Computed values

Compound & Symmetry & Theory & one-dimensional r.m.s. amplitude of vibration of strontium atoms at 0 K [Å] & one-dimensional r.m.s. amplitude of vibration of holmium atoms at 0 K [Å] & one-dimensional r.m.s. amplitude of vibration of rhodium atoms at 0 K [Å] & one-dimensional r.m.s. amplitude of vibration of oxygen atoms at 0 K [Å] \\
\hline
Sr$_3$HoRhO$_6$ & R$\bar{3}$c, #167 & r2SCAN & 0.038 & 0.029 & 0.030 & 0.056 \\